DFT results

Nb2Ir3Zn (P4/mmm); MACE-MPA-0 (machine-learned potential); elastic modulus C44 105.3 GPa; polycrystalline Poisson's ratio ν (Hill average) 0.333; aggregate compressional wave velocity VP 4.845 km s⁻¹; polycrystalline transverse sound velocity 2.422 km s⁻¹; Debye temperature (elastic) 324.3 K
V2ZrCo3 (P4/mmm); DFT-r2SCAN (remark: doubtful); elastic modulus C44 81.47 GPa; element-resolved orbital moment for the most magnetic element 0.035 μB; polycrystalline Poisson's ratio ν (Hill average) 0.309
Cd2Be5S7 (R3m); PET-OMat-S (machine-learned potential); elastic modulus C44 33.91 GPa; polycrystalline Poisson's ratio ν (Hill average) 0.271; aggregate compressional wave velocity VP 6.151 km s⁻¹; polycrystalline transverse sound velocity 3.446 km s⁻¹; Debye temperature (elastic) 440.8 K
CrB3 (R-3m), on the lattice of MoB3; SevenNet-0 (machine-learned potential); elastic modulus C44 48.48 GPa; polycrystalline Poisson's ratio ν (Hill average) 0.187; aggregate compressional wave velocity VP 6.732 km s⁻¹; polycrystalline transverse sound velocity 4.176 km s⁻¹; Debye temperature (elastic) 653.1 K
ordered Cd0.2Hg0.4Zn0.4S (R3m); MACE-MPA-0+D3(BJ) (machine-learned potential); elastic modulus C44 13.82 GPa; polycrystalline Poisson's ratio ν (Hill average) 0.374; aggregate compressional wave velocity VP 3.849 km s⁻¹; polycrystalline transverse sound velocity 1.729 km s⁻¹; Debye temperature (elastic) 203.7 K
CsNa2AsSe4 (I-42m), on the lattice of CsNa2SbSe4; PET-OMat-S (machine-learned potential); elastic modulus C44 5.42 GPa; polycrystalline Poisson's ratio ν (Hill average) 0.289; aggregate compressional wave velocity VP 2.523 km s⁻¹; polycrystalline transverse sound velocity 1.373 km s⁻¹; Debye temperature (elastic) 139.1 K
TiNb2AlC2 (P63/mmc); PET-OMAD-S (machine-learned potential); elastic modulus C44 135.8 GPa; polycrystalline Poisson's ratio ν (Hill average) 0.227; aggregate compressional wave velocity VP 7.337 km s⁻¹; polycrystalline transverse sound velocity 4.360 km s⁻¹; Debye temperature (elastic) 613.3 K
Ti3Co2Au3 (P-62m); EAM (force field); elastic modulus C44 44.52 GPa; polycrystalline Poisson's ratio ν (Hill average) 0.378; aggregate compressional wave velocity VP 4.010 km s⁻¹; polycrystalline transverse sound velocity 1.778 km s⁻¹; Debye temperature (elastic) 235.9 K
In6BSb7 (R3); DFT-PBEsol; elastic modulus C44 20.06 GPa; polycrystalline Poisson's ratio ν (Hill average) 0.292; Vickers hardness predicted by an empirical model 3.421 GPa; aggregate compressional wave velocity VP 3.636 km s⁻¹; polycrystalline transverse sound velocity 1.970 km s⁻¹; Debye temperature (elastic) 207.2 K
CuAl8 (I4/mmm); EAM (force field); elastic modulus C44 39.46 GPa; polycrystalline Poisson's ratio ν (Hill average) 0.333; aggregate compressional wave velocity VP 6.465 km s⁻¹; polycrystalline transverse sound velocity 3.238 km s⁻¹; Debye temperature (elastic) 428.1 K
Er2CCl2 (P-3m1); MACE-MPA-0+D3(BJ) (machine-learned potential); elastic modulus C44 8.40 GPa; polycrystalline Poisson's ratio ν (Hill average) 0.226
NaLiSnF6 (P312); PET-OMat-S (machine-learned potential); elastic modulus C44 29.52 GPa; polycrystalline Poisson's ratio ν (Hill average) 0.269; aggregate compressional wave velocity VP 4.698 km s⁻¹; polycrystalline transverse sound velocity 2.640 km s⁻¹; Debye temperature (elastic) 373.8 K
ScGaWO6 (P-31c); PET-OMat-S+D3(BJ) (machine-learned potential); elastic modulus C44 89.31 GPa; polycrystalline Poisson's ratio ν (Hill average) 0.293; aggregate compressional wave velocity VP 6.604 km s⁻¹; polycrystalline transverse sound velocity 3.574 km s⁻¹; Debye temperature (elastic) 527.8 K
CuInSeS (P-4); PET-MAD-S 1.6 (machine-learned potential); elastic modulus C44 33.61 GPa; polycrystalline Poisson's ratio ν (Hill average) 0.343; aggregate compressional wave velocity VP 4.196 km s⁻¹; polycrystalline transverse sound velocity 2.051 km s⁻¹; Debye temperature (elastic) 241.8 K
Ta3As2 (P4/m); SevenNet-l3i5 (machine-learned potential); elastic modulus C44 62.29 GPa; polycrystalline Poisson's ratio ν (Hill average) 0.363; aggregate compressional wave velocity VP 4.395 km s⁻¹; polycrystalline transverse sound velocity 2.036 km s⁻¹; Debye temperature (elastic) 263.6 K
Sn3Ge12C (P3m1); MACE-MPA-0 (machine-learned potential); elastic modulus C44 25.33 GPa; polycrystalline Poisson's ratio ν (Hill average) 0.302; Vickers hardness predicted by an empirical model 4.209 GPa; aggregate compressional wave velocity VP 4.300 km s⁻¹; polycrystalline transverse sound velocity 2.291 km s⁻¹; Debye temperature (elastic) 263.4 K
CdTe (cadmium telluride) (P6_422); vdW-DF2; elastic modulus C44 13.04 GPa; polycrystalline Poisson's ratio ν (Hill average) 0.318; aggregate compressional wave velocity VP 2.959 km s⁻¹; polycrystalline transverse sound velocity 1.530 km s⁻¹; Debye temperature (elastic) 154.9 K; vs expt.: CdTe (F-43m): Poisson's ratio 0.4, longitudinal speed of sound 3.08 km/s; CdTe (phase not stated): Debye temperature 158 K (low-temperature limit); CdTe (zincblende, F-43m): transverse speed of sound 1.7 km/s (300 K)
SrAu2Al2 (P4/nmm); MACE-MPA-0 (machine-learned potential); elastic modulus C44 28.73 GPa; polycrystalline Poisson's ratio ν (Hill average) 0.326; aggregate compressional wave velocity VP 3.576 km s⁻¹; polycrystalline transverse sound velocity 1.819 km s⁻¹; Debye temperature (elastic) 217.2 K
Ti2TaNbNi2Ga10 (I4/mmm); SevenNet-l3i5 (machine-learned potential); elastic modulus C44 20.94 GPa; polycrystalline Poisson's ratio ν (Hill average) 0.415; aggregate compressional wave velocity VP 4.305 km s⁻¹; polycrystalline transverse sound velocity 1.638 km s⁻¹; Debye temperature (elastic) 221.6 K
Ir2Ga2Ge (P-3m1); MACE-MPA-0 (machine-learned potential) (remark: doubtful: it relaxed to a cell whose proportions differ from the given one's by over 8%); elastic modulus C44 58.53 GPa; polycrystalline Poisson's ratio ν (Hill average) 0.363; aggregate compressional wave velocity VP 4.465 km s⁻¹; polycrystalline transverse sound velocity 2.072 km s⁻¹; Debye temperature (elastic) 273.8 K
NiMo7 (P4/mmm); MACE-MPA-0 (machine-learned potential); elastic modulus C44 77.20 GPa; polycrystalline Poisson's ratio ν (Hill average) 0.367; aggregate compressional wave velocity VP 6.052 km s⁻¹; polycrystalline transverse sound velocity 2.772 km s⁻¹; Debye temperature (elastic) 375.7 K
ordered Hg0.5Cd0.5S0.5Te0.5 (R3m); DFT-PBEsol; elastic modulus C44 11.99 GPa; polycrystalline Poisson's ratio ν (Hill average) 0.364; aggregate compressional wave velocity VP 3.178 km s⁻¹; polycrystalline transverse sound velocity 1.468 km s⁻¹; Debye temperature (elastic) 159.0 K
HfFePd6 (P4/mmm); PET-OMat-S (machine-learned potential) (remark: not the ground state); elastic modulus C44 100.3 GPa; polycrystalline Poisson's ratio ν (Hill average) 0.306; aggregate compressional wave velocity VP 4.760 km s⁻¹; polycrystalline transverse sound velocity 2.519 km s⁻¹; Debye temperature (elastic) 336.8 K
RuSn2 (Fm-3m); DFT-HSE06; elastic modulus C44 28.25 GPa; polycrystalline Poisson's ratio ν (Hill average) 0.389; aggregate compressional wave velocity VP 4.269 km s⁻¹; polycrystalline transverse sound velocity 1.819 km s⁻¹; Debye temperature (elastic) 222.3 K